DFT results

the reaction Rh(hfac)(CO)2* → Rh(CF3C(O)CC(CF3)O)(CO)2* + H* on Rh(111) precovered with 7.6 O per nm², 1.57 nm² cell, hfac: hexafluoroacetylacetonate / rev-vdW-DF2 (remark: the layer has a lower arrangement that the search missed; the barrier may be too high, as the path starts above the reactants' lowest state; the surface itself rearranges; the layer rearranges into a higher form than its reference, and a lower one may exist; the search may have missed a lower arrangement of the layer) / C-H separation at the saddle point for the dissociating bond: 1.73 Å / magnitude of the imaginary frequency at the transition state in the rigid-slab approximation: 583 cm^-1 / net Bader charge on the adsorbate in the activated complex: -0.38 e / ZPVE correction to the forward barrier height: -0.19 eV